Computed values

At the optB88-vdW level, Zr2TiSiO8 [Cmmm, orthorhombic] (remark: doubtful) shows a m_e* of 1.56 m₀. According to WC, Ba2SrTeO6 [R-3, rhombohedral] has a m_e* of 0.48 m₀. At the DFT-PBE level, Al5InAsSb5 [Cm, monoclinic] shows a m_e* of 0.06 m₀. At the DFT-PBEsol level, orthorhombic MgGeN2 [Pna2_1, orthorhombic] shows a m_e* of 0.24 m₀. According to DFT-PBE, Tl2YAuCl6 [Fm-3m, cubic] has a m_e* of 0.49 m₀. According to TPSS, InYN2 [R3m, rhombohedral] has a m_e* of 0.12 m₀. According to GLLB-SC, orthorhombic perovskite BaPbO3 (-0.5% [100] uniaxial strain) has a m_e* of 0.40 m₀. At the DFT-r2SCAN level, InAlO3 [P6_3/mmc, hexagonal] ((10-10) biaxial strain, ε = -1%) shows a m_e* of 0.30 m₀. At the rev-vdW-DF2 level, GeHf5N8 [Pm] (remark: doubtful) shows a m_e* of 0.44 m₀. According to DFT-PBE, Hf2ZrO6 [P-3m1, trigonal] has a m_e* of 0.98 m₀. According to DFT-PBE, Pb3HfZr2O9 [Cmmm, orthorhombic] (remark: doubtful) has a m_e* of 0.29 m₀. According to DFT-PBEsol, Sc4AlInN6 [Pm, monoclinic] (remark: doubtful) has a m_e* of 0.38 m₀.